With HSEsol, we obtain for ZnNaP in No. 129 (element: Na) a mean binding energy of the Na of 2.04 eV per atom, a mean voltage for removing all the Na of 2.04 V, a swelling with the Na, against the emptied crystal of 65.5 %, an energy above rivals with all the Na removed of 571 meV per atom and a calculated band gap with all the Na removed of 0.00 eV. Calculations on β-MnNaO2 (element: Na) with r2SCAN yield a mean binding energy of the Na of 2.80 eV per atom, a mean voltage for removing all the Na of 2.80 V, a swelling with the Na, against the emptied crystal of 35.1 %, an energy above rivals with all the Na removed of 175 meV per atom and a mean voltage of taking out all its Na of 2.80 V. Calculations on Ni4MgSr3Na8F24 in No. 1 with r2SCAN yield a mean binding energy of the Na of 4.95 eV per atom, a swelling with the Na, against the emptied crystal of 14.0 %, a mean voltage for removing all the Na of 4.95 V, an energy above rivals with all the Na removed of 52 meV per atom and an energy above rivals once emptied of Na of 52 meV per atom. Calculations on MnNaAsPO7 in No. 1 (element: Na) with r2SCAN+U yield a mean binding energy of the Na of 4.33 eV per atom, a mean voltage for removing all the Na of 4.33 V, a swelling with the Na, against the emptied crystal of 14.8 %, an energy above rivals with all the Na removed of 27 meV per atom and a mean voltage of taking out all its Na of 4.33 V. Calculations on RuNiLaNaO6 in No. 7 (element: Na) with r2SCAN+U yield a mean binding energy of the Na of 4.30 eV per atom, a mean voltage for removing all the Na of 4.30 V, a swelling with the Na, against the emptied crystal of 2.5 %, an energy above rivals with all the Na removed of 156 meV per atom and a largest strain on taking out all its Na of 1.2 %. Calculations on Na2MnSO4F2 in No. 15 (element: Na) with r2SCAN yield a mean binding energy of the Na of 3.91 eV per atom, a mean voltage for removing all the Na of 3.91 V, a swelling with the Na, against the emptied crystal of 7.8 %, an energy above rivals with all the Na removed of 24 meV per atom and a specific energy as a cathode for Na of 891 Wh/kg. Calculations on TiNiNa2O4 in No. 51 (element: Na) with r2SCAN yield a mean binding energy of the Na of 3.21 eV per atom, a mean voltage for removing all the Na of 3.21 V, a swelling with the Na, against the emptied crystal of 22.3 %, an energy above rivals with all the Na removed of 151 meV per atom and a specific energy as a cathode for Na of 795 Wh/kg. Calculations on NiNa2F4 in No. 14 (element: Na) with r2SCAN yield a mean binding energy of the Na of 5.50 eV per atom, a mean voltage for removing all the Na of 5.50 V, a swelling with the Na, against the emptied crystal of 53.0 %, an energy above rivals with all the Na removed of 40 meV per atom and a specific energy as a cathode for Na of 1632 Wh/kg. With r2SCAN+U, we obtain for NaMnAsO4 in R-3 (element: Na) a mean binding energy of the Na of 4.03 eV per atom, a mean voltage for removing all the Na of 4.03 V, a swelling with the Na, against the emptied crystal of 35.7 %, an energy above rivals with all the Na removed of 180 meV per atom and an energy above rivals once emptied of Na of 180 meV per atom. With r2SCAN+U, we obtain for NaMgMn(PO4)2 in Cm (element: Na) a mean binding energy of the Na of 3.68 eV per atom, a mean voltage for removing all the Na of 3.68 V, a swelling with the Na, against the emptied crystal of 14.4 %, an energy above rivals with all the Na removed of 24 meV per atom and a mean voltage of taking out all its Na of 3.68 V. With r2SCAN+U, we obtain for MnNaSi2O6 clinopyroxene (element: Na) a mean binding energy of the Na of 3.86 eV per atom, a mean voltage for removing all the Na of 3.86 V, a swelling with the Na, against the emptied crystal of 9.0 %, an energy above rivals with all the Na removed of 91 meV per atom and a mean voltage of taking out all its Na of 3.86 V. With HSE06, we obtain for olivine MnNaPO4 in No. 62 (element: Na) a mean binding energy of the Na of 3.25 eV per atom, a mean voltage for removing all the Na of 3.25 V, a swelling with the Na, against the emptied crystal of 17.5 %, a calculated band gap with all the Na removed of 3.18 eV and a specific energy as a cathode for Na of 504 Wh/kg. With r2SCAN, we obtain for Mn4NaO8 in No. 12 (element: Na) a mean binding energy of the Na of 3.08 eV per atom, a mean voltage for removing all the Na of 3.08 V, a swelling with the Na, against the emptied crystal of 23.0 %, an energy above rivals with all the Na removed of 71 meV per atom and a mean voltage of taking out all its Na of 3.08 V. With r2SCAN, we obtain for NaMn3O6 in Cmmm (element: Na) a mean binding energy of the Na of 4.67 eV per atom, a mean voltage for removing all the Na of 4.67 V, a swelling with the Na, against the emptied crystal of 4.9 %, an energy above rivals with all the Na removed of 373 meV per atom and a mean voltage of taking out all its Na of 4.67 V.